Calculated properties

With r2SCAN+U, we obtain for Mo2O5 in Cccm an incompressibility of 48 GPa.